Simulation summary

When neutral S_Ag in chalcopyrite-type silver iron disulfide (calculated in a cell of 40 atoms) is calculated with PBE0, the calculated occupied-unoccupied gap is 1.337 eV, the total spin magnetic moment of the cell is 1 Bohr magnetons and the maximum local spin moment is 3.758 Bohr magnetons.
We ran r²SCAN on HfWO5 in C2/m and found that its length of lattice vector a is 7.713 Å, its cell parameter along the b axis is 7.797 Å and its length of lattice vector c is 6.844 Å.
We ran r²SCAN on the (100) face of monoclinic Al3Cu8 in C2/m (4.0 Å slab) and found that its average distance from each atom to its closest neighbor is 2.470 Å, its film thickness (nucleus to nucleus) is 3.098 Å and its min. internuclear distance is 2.434 Å.
We ran HSE on neutral C_i in cubic AgGa7 in Fm-3m (calculated in a cell of 32 atoms) and found that its density of states N(E) averaged over approximately EF ± 0.4 eV is 0.336 states/eV per atom.